{"formula": "InGa2N3", "sg": "Cmc21", "case": "interstitial H", "xc": "HSE06", "(+1/0) CTL above the VBM [eV]": 2.15, "(+1/0) CTL below the CBM [eV]": 0.02}
{"formula": "Y4GeO8", "sg": "No. 62", "case": "oxygen-site nitrogen, 4c (0.4, 0.25, 0.31)", "xc": "r2SCAN with HSE06 band edges", "(+3/+2) CTL above the VBM [eV]": 0.62, "(+3/+2) CTL below the CBM [eV]": 4.39, "(+2/+1) CTL above the VBM [eV]": 1.02, "(+2/+1) CTL below the CBM [eV]": 3.99, "(+1/0) CTL above the VBM [eV]": 1.49, "(+1/0) CTL below the CBM [eV]": 3.51}